ruthenium (P6<sub>3</sub>/mmc), Ru-site Y at the energy barrier top for 1/3[1-100] shear on (0001) by r2SCAN (remark: not checked against measurements; the reference site may not be converged) -> segregation energy at the site closest to the fault plane (negative = bound) -1.122 eV, change in fault energy per 1% of sites, estimated for a dilute random solid solution -60.6 mJ/m²
silicon (Fd-3m), Zr_Si at the ESF on the (111) plane, charge state 0 by PBEsol on rescaled r2SCAN geometries (VASP) (remark: not checked against measurements; a lower structure may be missing) -> segregation energy at the site closest to the fault plane (negative = bound) -0.569 eV
rhodium (Fm-3m), Sc substituting for Rh at the (111) coherent twin boundary by RPBE on r2SCAN geometries (remark: not checked against measurements) -> segregation energy at the site closest to the fault plane (negative = bound) -0.060 eV, ΔE<sub>seg</sub> (most favorable site near the fault, negative = segregation favored) -0.106 eV
SiC (F-43m), O on Si's site at the extrinsic stacking fault on (111), charge 0 by PBEsol on r2SCAN geometries (remark: not checked against measurements) -> segregation energy at the site closest to the fault plane (negative = bound) 0.027 eV, ΔE<sub>seg</sub> (most favorable site near the fault, negative = segregation favored) 0.009 eV
ZnSe (F-43m), As on Se's site at the intrinsic stacking fault on (111), charge -1 by HSE06 on r2SCAN geometries (remark: not checked against measurements) -> dopant segregation energy at the site closest to the fault plane, taken from the side of the polar fault with the lower dopant energy, negative values meaning segregation is favored 0.020 eV, dopant segregation energy at the most favorable site near the fault, taken from the side of the polar fault with the lower dopant energy, negative values meaning segregation is favored 0.002 eV
germanium (Fd-3m), substitutional As on the Ge site at the (111) intrinsic stacking fault, net charge 0, dopant plus its carrier, as at high doping levels by PBEsol on rescaled r2SCAN geometries (VASP) (remark: not checked against measurements) -> segregation energy at the site closest to the fault plane (negative = bound) -0.033 eV
gallium arsenide (F-43m), Al_Ga at the (110) APB, after in-plane rigid-body translation from the ideal configuration, in the 0 charge state by PBEsol on rescaled r2SCAN geometries (VASP) (remark: not checked against measurements) -> segregation energy at the site closest to the fault plane (negative = bound) 0.235 eV, ΔE<sub>seg</sub> (most favorable site near the fault, negative = segregation favored) 0.003 eV
iridium (Fm-3m), interstitial oxygen at a coherent (111) twin boundary by PBEsol on r2SCAN geometries (remark: not checked against measurements) -> defect–fault interaction energy at the energetically preferred fault site, negative if attractive -0.018 eV
one Ni atom in Pd(111) (substitutional site, top surface layer) by RPBE on rescaled rev-vdW-DF2 geometries (remark: the same calculation in rev-vdW-DF2 missed its lab check on pure metals; magnetic, but relaxed without spin; reference state: magnetic, but relaxed without spin) -> E<sub>segr</sub> from a like site at 4.5 Å depth to this site (negative if exothermic) 0.22 eV
tungsten (Im-3m), Se substituting for W at the (112) coherent twin boundary by RPBE on r2SCAN geometries (remark: not checked against measurements) -> segregation energy at the site closest to the fault plane (negative = bound) -0.182 eV, ΔE<sub>seg</sub> (most favorable site near the fault, negative = segregation favored) -0.527 eV
aluminum phosphide (F-43m), substitutional Si on the P site at the (111) intrinsic stacking fault, charge state -1 by PBEsol on rescaled r2SCAN geometries (VASP) (remark: not checked against measurements; uncertain by about 0.005 eV from the potential step across the fault) -> dopant segregation energy at the site closest to the fault plane, taken from the side of the polar fault with the lower dopant energy, negative values meaning segregation is favored 0.012 eV, dopant segregation energy at the most favorable site near the fault, taken from the side of the polar fault with the lower dopant energy, negative values meaning segregation is favored -0.010 eV
AlN (P63mc), Ge on N's site at the I1 stacking fault on (0001), charge -1 by PBEsol on r2SCAN geometries (remark: not checked against measurements) -> dopant segregation energy at the site closest to the fault plane, taken from the side of the polar fault with the lower dopant energy, negative values meaning segregation is favored -0.197 eV
Cu (Fm-3m), W on Cu's site at the top of the slip by 1/6[11-2] on (111) by r2SCAN (remark: not checked against measurements) -> segregation energy at the site closest to the fault plane (negative = bound) 0.005 eV, ΔE<sub>seg</sub> (most favorable site near the fault, negative = segregation favored) -0.008 eV, change in fault energy per 1% of sites, estimated for a dilute random solid solution 0.8 mJ/m²
InAs (F-43m), Cd on In's site at the antiphase boundary on (110), after sliding sideways from the ideal structure, charge -1 by PBEsol on r2SCAN geometries (remark: not checked against measurements) -> segregation energy at the site closest to the fault plane (negative = bound) 0.103 eV, ΔE<sub>seg</sub> (most favorable site near the fault, negative = segregation favored) -0.059 eV
Al3Sc (Pm-3m), Ge on Sc's site at the superlattice intrinsic stacking fault on (111), with a shift of 1/3[-1-12] by r2SCAN (remark: not checked against measurements) -> segregation energy at the site closest to the fault plane (negative = bound) -0.422 eV, change in fault energy per 1% of sites, estimated for a dilute random solid solution -7.8 mJ/m²
indium nitride (P6<sub>3</sub>mc), S replacing N at the I<sub>1</sub> fault, (0001) plane,, charge state +1 by PBEsol on r2SCAN geometries (remark: not checked against measurements) -> dopant segregation energy at the site closest to the fault plane, taken from the side of the polar fault with the lower dopant energy, negative values meaning segregation is favored 0.023 eV, dopant segregation energy at the most favorable site near the fault, taken from the side of the polar fault with the lower dopant energy, negative values meaning segregation is favored -0.019 eV
niobium (Im-3m), Nb-site Os at the energy barrier top for 1/2[1-11] shear on (110) by RPBE on r2SCAN geometries (remark: not checked against measurements) -> segregation energy at the site closest to the fault plane (negative = bound) 0.329 eV, ΔE<sub>seg</sub> (most favorable site near the fault, negative = segregation favored) 0.008 eV
Au (Fm-3m), Ge on Au's site at the coherent twin boundary on (111) by RPBE on r2SCAN geometries (remark: not checked against measurements) -> segregation energy at the site closest to the fault plane (negative = bound) -0.021 eV
Mo_Si defect 3.1 Å beneath the Ni-terminated (100) surface of δ-Ni<sub>2</sub>Si, axis convention b < a < c by BEEF-vdW on rescaled rev-vdW-DF2 geometries (remark: the same calculation in rev-vdW-DF2 missed its lab check on pure metals; reference state: metastable, as a structure with a displaced host atom lies lower) -> E<sub>segr</sub> from a like site at 3.5 Å depth to this site (negative if exothermic) 0.05 eV
gallium antimonide (F-43m), interstitial copper at a coherent (111) twin boundary, ortho-twin, in the +1 charge state by r2SCAN (remark: not checked against measurements) -> minimum segregation energy over sites in the planar fault, for the side of the polar fault on which the defect has the lower energy, negative if bound to the fault -0.053 eV
Mo (Im-3m), Be on Mo's site at the top of the slip by 1/2[11-1] on (112) by PBEsol on r2SCAN geometries (remark: not checked against measurements) -> segregation energy at the site closest to the fault plane (negative = bound) -0.696 eV
cadmium telluride (F-43m), interstitial lithium at a coherent (111) twin boundary, ortho-twin, in the +1 charge state by r2SCAN (remark: not checked against measurements) -> minimum segregation energy over sites in the planar fault, for the side of the polar fault on which the defect has the lower energy, negative if bound to the fault 0.131 eV, dopant segregation energy at the most favorable site near the fault, taken from the side of the polar fault with the lower dopant energy, negative values meaning segregation is favored -0.002 eV
GaP (F-43m), Cd on Ga's site at the coherent twin boundary on (111), a rotation twin, charge -1 by HSE06 on r2SCAN geometries (VASP) (remark: not checked against measurements; uncertain by about 0.005 eV from the potential step across the fault) -> dopant segregation energy at the site closest to the fault plane, taken from the side of the polar fault with the lower dopant energy, negative values meaning segregation is favored -0.029 eV
substitutional In at the Co site 0.7 Å below the Si-terminated CoSi<sub>2</sub>(111) surface, relaxed In position: off-site by rev-vdW-DF2 (remark: this method missed its lab check on pure metals; the thin clean slab is slightly more stable with its upper planes slid; reference state: metastable, as a structure with a displaced host atom lies lower) -> E<sub>segr</sub> from a like site at 3.8 Å depth to this site (negative if exothermic) -2.71 eV
gallium nitride (P6<sub>3</sub>mc), Sn replacing N at the I<sub>1</sub> fault, (0001) plane,, charge state -1 by HSE06 on r2SCAN geometries (remark: not checked against measurements) -> dopant segregation energy at the site closest to the fault plane, taken from the side of the polar fault with the lower dopant energy, negative values meaning segregation is favored -0.071 eV
rhodium aluminide (Pm-3m), Ta_Al at the (110) APB, fault vector 1/2[1-11], slid laterally off the ideal configuration by RPBE on r2SCAN geometries (remark: not checked against measurements) -> segregation energy at the site closest to the fault plane (negative = bound) -0.829 eV
InP (F-43m), Ti on In's site at the coherent twin boundary on (111), a rotation twin, charge +1 by PBEsol on rescaled r2SCAN geometries (VASP) (remark: not checked against measurements; uncertain by about 0.005 eV from the potential step across the fault) -> dopant segregation energy at the site closest to the fault plane, taken from the side of the polar fault with the lower dopant energy, negative values meaning segregation is favored -0.035 eV
Ag (Fm-3m), Mg on Ag's site at the top of the slip by 1/6[11-2] on (111) by r2SCAN (remark: not checked against measurements) -> segregation energy at the site closest to the fault plane (negative = bound) -0.003 eV, change in fault energy per 1% of sites, estimated for a dilute random solid solution 0.1 mJ/m²
boron phosphide (F-43m), Se substituting for P at the (111) coherent twin boundary, ortho-twin, in the +1 charge state by PBEsol on rescaled r2SCAN geometries (VASP) (remark: not checked against measurements; uncertain by about 0.005 eV from the potential step across the fault) -> dopant segregation energy at the site closest to the fault plane, taken from the side of the polar fault with the lower dopant energy, negative values meaning segregation is favored 0.013 eV, dopant segregation energy at the most favorable site near the fault, taken from the side of the polar fault with the lower dopant energy, negative values meaning segregation is favored -0.004 eV
molybdenum disilicide (I4/mmm), Pt substituting for Mo at the (110) stacking fault, R = 1/4[1-11] by RPBE on r2SCAN geometries (remark: not checked against measurements) -> segregation energy at the site closest to the fault plane (negative = bound) 0.415 eV, ΔE<sub>seg</sub> (most favorable site near the fault, negative = segregation favored) -0.089 eV
ruthenium aluminide (Pm-3m), Co_Ru at the (110) APB, fault vector 1/2[1-11], slid laterally off the ideal configuration by RPBE on r2SCAN geometries (remark: not checked against measurements; the guest's magnetic state differs between sites; this method finds another magnetic state) -> segregation energy at the site closest to the fault plane (negative = bound) 0.234 eV, ΔE<sub>seg</sub> (most favorable site near the fault, negative = segregation favored) -0.018 eV
platinum (Fm-3m), Al substituting for Pt at the (111) coherent twin boundary by PBEsol on r2SCAN geometries (remark: not checked against measurements) -> segregation energy at the site closest to the fault plane (negative = bound) 0.012 eV, ΔE<sub>seg</sub> (most favorable site near the fault, negative = segregation favored) -0.016 eV